{"compound": "MoCoNi2Si5", "space_group": "I-4m2", "system": "neutral Ni-on-Co antisite, 45-atom cell", "method": "r2SCAN", "density of states N(E) averaged over approximately EF ± 0.4 eV [states/eV per atom]": 0.407}
{"compound": "Ti4AuC2As(11-20)", "space_group": "P-6m2, hexagonal", "system": "6.2 Å thick film", "method": "r2SCAN+SOC", "density of states N(E) averaged over approximately EF ± 0.2 eV [states/eV per atom]": 0.561}
{"compound": "barium strontium rhodium oxide (BaSr2RhO5)", "space_group": "Immm, orthorhombic", "system": "(100) surface, 5.7 Å thick film", "method": "r2SCAN", "magnetic moment per atom [μ_B/atom]": 0.19}
{"compound": "lithium osmium oxide (Li3OsO4)", "space_group": "C2/m, monoclinic", "system": "(010) surface, 7.2 Å thick film", "method": "r2SCAN+D3(BJ)", "remark": "not the ground state; doubtful: it includes the strain energy of another functional's geometry", "surface energy σ [J m⁻²]": 1.41}
{"compound": "Rh3Sn7 intermetallic", "space_group": "Im-3m, cubic", "system": "neutral Rh(Sn) center (7-fold site), Rh-rich case, periodic cell with 40 atoms", "method": "r2SCAN+D3(BJ)-ATM", "remark": "doubtful", "formation energy E_f [eV]": -0.47}
{"compound": "Ta2Mo2Se5Te3", "space_group": "P3m1, trigonal", "system": "Bi(Te) center (site 1 of 3), 1/9 substitution", "method": "r2SCAN+rVV10", "substitution energy E_sub [eV]": 1.38}
{"compound": "indium gallium aluminum phosphide (InGa2AlP4)", "space_group": "P3m1, trigonal", "system": "(11-20) surface, 9.8 Å thick film", "method": "BLYP+D3(BJ)", "E_vac − E_VBM [eV]": 5.01}
{"compound": "Ga2AlB2As5", "space_group": "R3m, rhombohedral", "system": "Sn(Ga) center (site 2 of 2), 1/6 substitution", "method": "LDA", "remark": "doubtful: it includes the strain energy of another functional's geometry", "substitution energy E_sub [eV]": 1.56}
{"compound": "PdAuIn2 intermetallic", "space_group": "Fm-3m, cubic", "system": "(110) surface, 9.4 Å thick film", "method": "r2SCAN", "average distance from each atom to its closest neighbor [Å]": 2.825, "slab thickness between the outermost nuclei [Å]": 7.550, "smallest interatomic separation [Å]": 2.728}
{"compound": "RhCu2Zn5 intermetallic", "space_group": "C2/m, monoclinic", "system": "neutral V(Zn) center (next to 4 Rh and 8 Zn), supercell size: 32 atoms", "method": "r2SCAN", "average outward displacement of the defect's nearest neighbors [Å]": -0.054, "largest displacement of a host atom [Å]": 0.168}
{"compound": "rubidium lithium rhodium hydride (Rb2LiRhH6)", "space_group": "P-3m1, trigonal", "method": "HISS", "calculated smallest direct gap [eV]": 5.141, "hole effective mass mh* harmonically averaged over directions [mₑ]": 1.897}
{"compound": "BaZn6Si2", "space_group": "P4/mmm", "method": "r2SCAN+D4", "density of states N(E) averaged over approximately EF ± 0.4 eV [states/eV per atom]": 0.247}
{"compound": "ZnRhF6", "space_group": "R-3", "system": "(10-10) surface, 5.8 Å film", "method": "PBEsol", "work function [eV]": 7.95}
{"compound": "hexagonal Mg3BN3", "system": "As(Mg) center (4-fold site), 1/18 substitution", "method": "r2SCAN+rVV10", "substitution energy E_sub [eV]": 5.29}
{"compound": "perovskite RbMnF3", "space_group": "Pm-3m", "method": "DD-RSH-CAM", "remark": "not the ground state", "calculated band-gap energy [eV]": 8.20}
{"compound": "Y5AgSeS3", "space_group": "Cm, monoclinic", "method": "PET-MAD-S 1.6 (machine-learned potential)", "transverse wave speed cT in a polycrystalline solid [km/s]": 2.508, "θD from elastic constants [K]": 294.8}
{"compound": "Ru2PtNiAl4 intermetallic", "space_group": "P4mm, tetragonal", "system": "Mn(Ru) center (14-fold site), 1/8 substitution", "method": "r2SCAN", "lattice parameter a [Å]": 3.020, "length of lattice vector c [Å]": 11.59, "⟨dNN⟩ (dopant site, 14-fold coordination) [Å]": 2.780, "volume change per atom [%]": 0.295}
{"compound": "Zr3In intermetallic", "space_group": "P6_3/mmc, hexagonal", "method": "PBEsol", "minimum optical phonon frequency ω_min at the Γ point (imaginary modes negative) [cm-1]": 84.13}
{"compound": "K2CoF2Br2", "space_group": "C2/m, monoclinic", "system": "Cl(Br) center, 12.5% Cl-doped", "method": "r2SCAN", "lattice parameter a [Å]": 12.56, "unit-cell edge length b [Å]": 3.972, "length of lattice vector c [Å]": 7.327, "⟨dNN⟩ (dopant site, 2-fold coordination) [Å]": 2.567, "volume change per atom [%]": -1.046}
{"compound": "zirconium silver sulfide (Zr2AgS4)", "space_group": "I4_1/amd, tetragonal", "system": "Hf(Zr) center, 1/8 substitution", "method": "r2SCAN", "density of states N(E) averaged over approximately EF ± 0.4 eV [states/eV per atom]": 0.386}
{"compound": "calcium copper silicide (CaCu2Si)", "space_group": "R-3m, rhombohedral", "system": "(10-10) surface, 3.5 Å thick film", "method": "r2SCAN", "remark": "doubtful", "work function [eV]": 3.17}
{"compound": "ZrPtSSe3", "space_group": "Cm, monoclinic", "method": "rVV10", "bulk modulus K [GPa]": 37}
{"compound": "FePO4", "space_group": "P-1, triclinic", "system": "neutral V(O) center (site 3 of 4), pure-element reservoirs, 36-atom supercell", "method": "PBEsol", "formation energy E_f [eV]": 4.09}
{"compound": "Ir2Zn2B", "space_group": "P4/mbm", "system": "(100) surface, 5.7 Å film", "method": "PBEsol", "surface energy σ [J m⁻²]": 2.48}